First-principles data

Calculations on AgPb$_{2}$As$_{3}$ (Cc) with PET-OMat-S (machine-learned potential) yield a Voigt–Reuss–Hill shear modulus of 10.39 GPa, an aggregate Young's modulus Y (VRH) of 28.75 GPa, a Poisson's ratio (Voigt–Reuss–Hill average) of 0.384, a polycrystalline longitudinal sound velocity of 2.874 km s⁻¹, a polycrystalline transverse sound velocity of 1.247 km s⁻¹ and a θ$_{D}$^el of 133.6 K.